DFT results

HfZrSe3Te (No. 156), bismuth at the tellurium position (Bi_Te), 1 in 4
functional: rev-vdW-DF2
substitution energy: 1.42 eV

sylvanite AuAgTe4, selenium at the tellurium position (Se_Te) (3-fold site), 1 in 16
functional: DFT-LDA
remark: doubtful: it includes the strain energy of another functional's geometry
substitution energy: 0.20 eV

CoCdSb2S2 (No. 6), selenium at the sulfur position (Se_S) (next to 2 Cd, 1 Co and 1 Sb), 1 in 8
functional: rSCAN
remark: doubtful: it includes the strain energy of another functional's geometry
substitution energy: 0.21 eV

wurtzite GaN, aluminum at the gallium position (Al_Ga), 1 in 24
functional: r2SCAN meta-GGA
substitution energy: -1.93 eV